First-principles data

- monoclinic BaRu2O8 (C2/m), (110)-oriented surface, 4.7 Å thick film: DFT-HSE06 largest local magnetic moment (spin contribution) 0.449 Bohr magnetons
- tetragonal CaZrIr4Si4 (P4/mmm), germanium replacing silicon (site 2 of 2), 1 out of 16: r²SCAN+SOC substitutional energy 0.7 eV
- TiPd2 (I4/mmm), Cu substituting for Ti, 1 in 9: optB88-vdW (remark: doubtful: it includes the strain energy of another functional's geometry) substitutional energy 1.7 eV
- orthorhombic CsH2PO4 (Fdd2): DFT-HSE06 formation energy per atom -2.0 eV per atom; vs experimental value: CsH2PO4 (P21/m): formation enthalpy -374 kcal/mol (298 K)
- rhombohedral ScF3 (R-3c), neutral fluorine self-interstitial, 32 atoms per supercell: DD-RSH-CAM (remark: doubtful) calculated widest DOS gap near the Fermi level EF 8.485 eV
- tetragonal Ti2IrGe2 (P4/mnc), neutral vacancy on the iridium sublattice, 40-atom supercell, referenced to the pure elements: MACE-MPA-0 (machine-learned potential) E_form 1.9 eV
- rhombohedral Pd2Sn4Sb (R-3m), cobalt replacing palladium, 1 out of 8: DFT-PBEsol (remark: doubtful) substitutional energy 1.0 eV
- hexagonal YGaO3 (P6_3cm), beryllium replacing gallium, 1 out of 6: DFT-r2SCAN total spin magnetic moment of the cell 1 Bohr magnetons, largest local magnetic moment (spin contribution) 0.600 Bohr magnetons
- LaPt4Zn6 (P-6m2), Mg substituting for Zn (11-fold site), 1 in 18: HISS mean density of states in a window of roughly ±0.4 eV centred on EF 0.297 states/eV per atom
- orthorhombic LaLu2NbO7 (Cmcm): SevenNet-0 (machine-learned potential) ΘD (elastic) 423.8 K
- hexagonal YAuSi (P6_3mc), (11-20)-oriented surface, 10.6 Å thick film: HISS+SOC (remark: doubtful: it includes the strain energy of another functional's geometry) surface formation energy 1.6 J m⁻²
- SnGe4STe2Se2 (Pm): DFT-PBEsol V/N 24 Å3/atom
- monoclinic ScBiO3 (P2_1/c), (001)-oriented surface, 7.5 Å thick film: DFT-HSE06 ⟨dNN⟩ 2.063 Å, slab thickness d between the centres of the outermost atoms 6.078 Å, minimum interatomic distance 1.996 Å
- tetragonal Hf2Nb2Zn (I4/mmm), (110)-oriented surface, 7.0 Å thick film: vdW-DF2 work function Φ 4.0 eV
- orthorhombic Ti2BN (Cmcm), (001)-oriented surface, 4.5 Å thick film: HISS work function Φ 3.5 eV
- rhombohedral Ca2LaNbO6 (R3), phosphorus replacing oxygen (next to 2 Ca, 1 La and 1 Nb), 1 out of 18: LC-ωPBE calculated widest DOS gap near the Fermi level EF 6.793 eV, calculated HOMO-LUMO energy gap ΔEHL 6.793 eV, total spin magnetic moment of the cell 1 Bohr magnetons, largest local magnetic moment (spin contribution) 0.574 Bohr magnetons
- monoclinic Pd2PtB2 (C2): DFT-HSE06 V/N 12 Å3/atom
- LaPdZn2Si (Imm2), (100) surface, 8.5 Å film: DFT-PBEsol mean density of states in a window of roughly ±0.2 eV centred on EF 0.498 states/eV per atom
- monoclinic Ta5WC6 (C2/m): DFT-PBEsol (remark: doubtful) mean density of states in a window of roughly ±0.4 eV centred on EF 0.355 states/eV per atom
- orthorhombic CrIn2Se4 (Imma), neutral indium on the selenium site (next to 2 Cr and 2 In), 28 atoms per supercell: r²SCAN+rVV10 mean density of states in a window of roughly ±0.4 eV centred on EF 0.270 states/eV per atom, spin polarisation of the electronic states near the Fermi level 23.80 %, total spin magnetic moment of the cell 14.65 Bohr magnetons, largest local magnetic moment (spin contribution) 3.520 Bohr magnetons
- monoclinic KCl2 (C2/m), (010)-oriented surface, 8.6 Å thick film: TPSS calculated electronic band gap 2.5 eV
- α-TeO2 (P4_12_12), (101)-oriented surface, 12.2 Å thick film: TM (remark: doubtful: it includes the strain energy of another functional's geometry) surface formation energy 0.4 J m⁻²
- orthorhombic ZrPdSb (Pnma), (001)-oriented surface, 15.8 Å thick film: DFT-r2SCAN ⟨dNN⟩ 2.739 Å, slab thickness d between the centres of the outermost atoms 14.49 Å, minimum interatomic distance 2.645 Å
- trigonal SiC (P3m1), tungsten replacing silicon (site 1 of 5), 1 out of 20: DFT-r2SCAN lattice constant a 3.095 Å, c lattice constant 12.69 Å, avg. dopant–NN distance (4 neighbors) 2.021 Å, relative change in volume per atom 2.007 %